When CH2CHC(O)CHCC adsorbed on the Rh (211) facet is calculated with r²SCAN+rVV10//rev-vdW-DF2 (remark: the same calculation in rev-vdW-DF2 missed its lab check; the slab's lower magnetic state isn't used), the formation energy E_f with respect to gaseous CH4, H2O and H2 is 6.21 eV.

We ran optB88-vdW//rev-vdW-DF2 on cyclo[C(CH(CH3)2)CHCH2C(CH3)CHCH] adsorbed on Ru(0001) (remark: the same calculation in rev-vdW-DF2 missed its lab check) and found that its formation energy (reference species: CH4(g), H2(g)) is 6.07 eV.

We ran DD-PBE0 on one added water molecule (whole or as two hydroxyls) in amorphous InGaZnO4 of low density (5.24 g/cm³) (at a site beside a void where it rests at charge 0 as two hydroxyls, with O bonded to Zn at 2.04 Å, In at 2.21 Å, Zn at 2.27 Å, and O bonded to Zn at 1.98 Å, In at 2.15 Å, Fermi level at the conduction band minimum, against water vapour) (remark: a learned potential made the glass; not checked against measurements, and a related check on crystals missed; without dispersion; one site in one model) and found that its E_form, charge state 0 is -1.27 eV.

When BH2 on O-precovered Mo(110) (10.7 O/nm²) (1.12 nm² cell) is calculated with optB88-vdW//rev-vdW-DF2 (remark: the same calculation in rev-vdW-DF2 missed its lab check on clean surfaces; the layer rearranges into a higher form than its reference, and a lower one may exist; the layer has a lower arrangement that the search missed), the formation energy (reference species: BH3(g), H2(g)) is -1.71 eV and the adsorption energy difference from the bare surface (positive if weaker) is 0.60 eV.

We ran rev-vdW-DF2 on CHCH2CH2C adsorbed on Ir(111) (remark: this method missed its lab check) and found that its formation energy (reference species: CH4(g), H2(g)) is 2.75 eV.

When MoH2Cp adsorbed on Si-terminated hexagonal MoSi2(10-11) is calculated with r²SCAN+rVV10//rev-vdW-DF2 (remark: the same calculation in rev-vdW-DF2 missed its lab check), the formation energy referenced to solid Mo and gas-phase CH4 and H2 is 3.99 eV.

We ran DFT (r2SCAN) on fluorine substituting for oxygen in amorphous indium gallium zinc oxide (In:Ga:Zn = 2:1:2) (at an O site originally bonded to Ga at 1.90 Å, Zn at 2.05 Å, Zn at 2.05 Å, Zn at 2.05 Å, Fermi level at the conduction band minimum, against ½F2 and ½O2) (remark: a learned potential made the glass; not checked against measurements; one site in one model; in a larger cell the conduction band may take its electrons; includes a lasting rearrangement of the glass) and found that its E_form, charge state -1 is 1.24 eV.